First-principles data

We ran MACE-MPA-0 (machine-learned potential) on ScBiO4 (scandium bismuth oxide) (space group Cmmm, no. 65) and found that its incompressibility is 141 GPa.

When intermetallic MgZr4Cu (space group P4/mmm, no. 123) is calculated with MACE-MPA-0 (machine-learned potential), the incompressibility is 69 GPa.

We ran GGA-PBEsol on intermetallic VRu2Zn (space group Immm, no. 71) and found that its incompressibility is 254 GPa.

We ran PET-MAD-S 1.6+D3(BJ) (machine-learned potential) on Zr4N4AtI3 (space group Fmm2) and found that its incompressibility is 37 GPa.

We ran MACE-MPA-0 (machine-learned potential) on intermetallic HfRh3In2 (space group Cmmm, no. 65) (remark: doubtful: it relaxed to a cell whose proportions differ from the given one's by over 8%) and found that its incompressibility is 132 GPa.

We ran SevenNet-0 (machine-learned potential) on VIr2TeSe5 (space group Cm, no. 8) and found that its incompressibility is 62 GPa.

We ran PET-OMat-S (machine-learned potential) on intermetallic Ba3Pd2Cu2 (space group C2/m, no. 12) and found that its incompressibility is 32 GPa.

We ran GGA-PBEsol on GaAl4P4As (space group Cm, no. 8) and found that its incompressibility is 83 GPa.

We ran HSE on ScAgS2 (space group P3m1) and found that its incompressibility is 71 GPa.

We ran MACE-MPA-0 (machine-learned potential) on AlB2N2P (space group I-4m2, no. 119) and found that its incompressibility is 156 GPa.

We ran MACE-MPA-0 (machine-learned potential) on HfGeO4 (hafnium germanate) (space group I41/amd, no. 141) and found that its incompressibility is 199 GPa. When HfGeO4 (I41/a) is measured, the bulk modulus is 242 GPa.

When intermetallic V6RhNi (space group Pm-3, no. 200) is calculated with HSE, the incompressibility is 237 GPa.

We ran MACE-MPA-0 (machine-learned potential) on intermetallic V2AgGa (space group P21/m, no. 11) and found that its incompressibility is 121 GPa.

We ran MACE-MPA-0 (machine-learned potential) on Sr8Ag (space group I4/mmm) and found that its incompressibility is 12 GPa.

We ran MACE-MPA-0 (machine-learned potential) on intermetallic SrYAu2Al2 (space group Pmn21, no. 31) and found that its incompressibility is 62 GPa.

We ran GGA-PBEsol on LaCuSTe (space group P21/c, no. 14) and found that its incompressibility is 69 GPa.

When intermetallic Ti2InAl (space group P4/mmm, no. 123) is calculated with r²SCAN, the incompressibility is 113 GPa.

We ran MACE-MPA-0 (machine-learned potential) on intermetallic IrCo2Al4 (space group Cmmm, no. 65) and found that its incompressibility is 164 GPa.

When AlGa5Te6 (aluminum gallium telluride) (space group Cm, no. 8) is calculated with r2SCAN+D3(BJ), the incompressibility is 25 GPa.

We ran PET-OMat-S (machine-learned potential) on intermetallic SrRh2Ga2 (space group I4/mmm, no. 139) and found that its incompressibility is 68 GPa.

We ran PET-OMat-S (machine-learned potential) on Rb2MgZn2Se4 (space group C2/m) and found that its incompressibility is 26 GPa.

We ran GGA-PBEsol on SrNb2O6 (strontium metaniobate) (space group C2/m, no. 12) and found that its incompressibility is 96 GPa.

When Zr6Ti12O (zirconium titanium oxide) (space group R-3m, no. 166) is calculated with MACE-MPA-0 (machine-learned potential), the incompressibility is 113 GPa.

We ran r2SCAN+D3(BJ) on SiGeS4 (space group I41/a, no. 88) and found that its incompressibility is 35 GPa.